Simulation summary

orthorhombic BaFeF4 (barium iron fluoride) in Cmc2_1, orthorhombic, ISPIN = 1 by PBE+rVV10L+U (remark: doubtful: it includes the strain energy of another functional's geometry) → energy difference E − E(FM start) 2177 meV per Fe atom
cubic Fe3AlH (iron aluminum hydride) in Pm-3m, cubic, ISPIN = 1 by revPBE (remark: doubtful: it includes the strain energy of another functional's geometry) → energy difference E − E(FM start) 358.5 meV per Fe atom